[harmonic transition-state theory on rev-vdW-DF2] reaction HCl* → Cl* + H* on Ni/Si-terminated NiSi(111) precovered with 2.6 Si per nm², simulation cell of 1.16 nm² in the surface plane (remark: this method missed its lab check on clean surfaces' barriers): log10 of the forward rate constant in s⁻¹ (200 °C) = 10.8, log10 of the forward rate constant in s⁻¹ (300 °C) = 10.9, log10 of the forward rate constant in s⁻¹ (400 °C) = 11.0, log10 of the backward rate constant in s⁻¹ (300 °C, per site at unit coverages) = 0.8, log10 of the reaction probability per collision from the gas (300 °C) = -1.1
[optB88-vdW//rev-vdW-DF2] H₂O adsorbed on the Si-terminated C54 TiSi₂(111) surface (remark: the same calculation in rev-vdW-DF2 missed its lab check): adsorption energy (negative if bound) = -0.33 eV
[RPBE//r2SCAN+rVV10] pristine Cu(111), reaction C4H10O3P* + H2O → BuPO3H2 + OH* at a full inhibitor layer of butylphosphonic acid (bound by BuPO3H2 → PC4H10O3* + ½ H2; 5.4 per nm²), lateral cell area: 1.48 nm² (remark: r2SCAN+rVV10 missed its lab check on layers' densities and losses; other bonds change too): transition-state energy (relative to the separated reactants) = 1.57 eV, reaction energy (from the separated reactants to the adsorbed products) = 1.08 eV, reaction energy (from the separated reactants to the separated products) = -0.72 eV, desorption energy of the gaseous product = -1.80 eV
[PBE0-D3(BJ)//ωB97X-D3(BJ)] gas-phase dissociation 4-ClC6H4NH2 → C6H6N (SMILES Nc1cc[c]cc1) + Cl, parent molecule: 4-chloroaniline (remark: not checked against measurements): bond dissociation energy at 0 K = 4.19 eV
[r2SCAN] a-In-Zn-O (cation ratio In:Zn = 5:1), O atom (bonded to 3 In and 1 Zn; 3.38 Å from the defect) at an O vacancy holding two H (charge +2; as one H on metal and a hydroxyl; the missing O was bonded to 3 In; nearest metals In at 2.1 Å, In at 2.1 Å, In at 2.3 Å, In at 3.4 Å and In at 3.6 Å) (remark: such values missed their lab check; a learned potential made the glass; includes a lasting rearrangement of the glass): quadrupole coupling C_Q of ¹⁷O = 2.69 MHz, field-gradient asymmetry η = 0.63
[r2SCAN+rVV10] free-standing (010) slab of polar orthorhombic (Pca21) HfO₂ with 6 cation layers, clean slab at -1.5% equibiaxial strain, polar axis along [001] (remark: not checked against measurements; the k-mesh can miss a band edge): ionisation energy (mean of both faces) = 7.56 eV, electron affinity (mean of both faces) = 3.49 eV, theoretical band gap (counting any surface states) = 4.08 eV
[r2SCAN on HSE06 geometries] Ga1 In1 O4 Zn1 (P2/m, No. 10), nearest-neighbor V(Zn)–Hf(In) pair, Ga and Zn ordered in rows, charge 0, spin 1/2, on the In site with 6 O at a mean 2.19 Å, about C1 symmetry, nucleus: O with 1 Ga at 1.89 Å and 1 Zn at 1.99 Å, with the most spin (remark: this charge is never the stable one; in a test radical the isotropic part was over 25% off the all-electron value): isotropic ¹⁷O hyperfine coupling a = -92.8 MHz, axial ¹⁷O hyperfine coupling b (A∥ = a + 2b) = -116 MHz
[HSE06] O vacancy with 2 Al occupying the place of 2 neighboring Hf in the interfacial region of amorphous HfO₂ on amorphous In₂O₃, depth in a-HfO₂ = 1.0 Å, relative to interface 1 (remark: one site in one model): net spin moment (charge state +1) = 1 μB, largest Hirshfeld spin of one atom, on O (charge state +1) = 0.69 μB
[optB88-vdW//rev-vdW-DF2] surface reaction Al(CH₃CH(CH₂)CH₃)(Me-amd)(ads) → Al(Me-amd)(ads) + CH₃CH(CH₂)CH₃(ads) on IrAl(110) (Al/Ir termination), Me-amd: N,N'-dimethylacetamidinate (remark: this method puts whole depositions too far uphill): reaction energy (each species adsorbed separately) = 0.03 eV
[LAK on r2SCAN geometries] amorphous indium gallium zinc oxide with an atomic ratio of In:Ga:Zn = 2:1:3, O atom (bonded to 2 In and 2 Zn; 2.63 Å from the defect) at interstitial H (charge -1; as H on metal; nearest metals In at 1.8 Å, In at 2.5 Å, In at 2.9 Å, In at 3.2 Å and Zn at 3.3 Å) (remark: such values missed their lab check; a learned potential made the glass; usually not the lowest form at this charge; the sign means little, as η is near 1): quadrupole coupling C_Q of ¹⁷O = 2.21 MHz
[RPBE//r2SCAN+rVV10] pristine Pt(111), reaction Hf(MeCp)2Me2 → C14H19Hf* + H* (by C-H scission; Hf(MeCp)2Me2 = dimethylbis(methylcyclopentadienyl)hafnium), lateral cell area: 1.07 nm² (remark: not checked against measurements; its electronic state is in doubt): reaction energy (from the separated reactants to the adsorbed products) = 0.91 eV
[r2SCAN + defect scattering theory] Si1 Y1 (Cmcm, No. 63), Clᵢ center (remark: not checked against measurements): residual resistivity in the dilute limit (averaged over directions) = 37.2 μΩ cm per at.%, residual resistivity in the dilute limit (along a) = 60.9 μΩ cm per at.%, residual resistivity in the dilute limit (along b) = 40.9 μΩ cm per at.%, residual resistivity in the dilute limit (along c) = 9.65 μΩ cm per at.%
[r2SCAN+rVV10] pristine Mo(110) surface, reaction TiCl2* → TiCl* + Cl* (further dissociation; following TiCl4 → TiCl3* + Cl* and then TiCl3* → TiCl2* + Cl*; the grafted Ti is bonded to four Mo of the surface), 1.12 nm² slab cell: zero-point correction to the activation barrier (from the start of the path) = -0.01 eV
[DD-PBE0 on HSE06 geometries] β-Si3N4 (P63/m), Si on N's site, charge 0, spin 1/2, on the N site with 3 Si at a mean 1.73 Å, about C3h symmetry, nucleus: N with 3 Si at 1.71 to 1.74 Å, 3.04 Å from the atom with the most spin, mean of 6 alike (remark: this charge is never the stable one): isotropic ¹⁴N hyperfine coupling a = 5.05 MHz, axial ¹⁴N hyperfine coupling b (A∥ = a + 2b) = 0.78 MHz, quadrupole coupling eQVzz/h of ¹⁴N = -2.17 MHz, net spin on the atom (in its Voronoi cell) = 0.016 electrons
[PBEsol on r2SCAN+rVV10 geometries] a shorted capacitor of polar (Pca21) Hf0.5Zr0.5O2 (111) between Ru(0001) electrodes, 6 cation planes thick, ordered alloy, hcp Ru strained to fit the film, abrupt single-domain model, polarization counted from cubic fluorite, with W in place of all the outermost cations and 1 O added for each outermost cation at its top interface, polarized toward the top interface (remark: the same calculation in HSE06 missed its lab check; the film became distorted at an interface): electron barrier (interface that the polarization points away from) = 1.52 eV, electron barrier (interface that the polarization points toward) = 1.20 eV, hole barrier (interface that the polarization points away from) = 2.57 eV, hole barrier (interface that the polarization points toward) = 2.89 eV
[rev-vdW-DF2 with HSE06 band edges] alpha-Al₂O₃ (R-3c, No. 167), Ba(Al) center, chemical potentials referenced to the elemental phases (remark: not converged with the cell's size; not checked against measurements): formation energy with Fermi level in mid gap = 7.29 eV, most stable charge with Fermi level in mid gap = -1 e